Simulation summary

Q: What does DFT (PBEsol) give for TaVMoSi6 (space group P2, no. 3) (-1.2% biaxial strain in the (001) plane)?
A: The density of states within about 0.2 eV of the Fermi energy is 0.378 states/eV per atom.

Q: What does DFT (PBE) give for TaNbAsP (space group Pmm2) (+0.75% biaxial strain in the (001) plane) (remark: doubtful)?
A: The density of states within about 0.2 eV of the Fermi energy is 0.101 states/eV per atom.